Computed values

| Crystal | Space group | Theory | Volume [A^3/atom] |
|---|---|---|---|
| Mn2Si | P-3m1, no. 164 | PBE | 11 |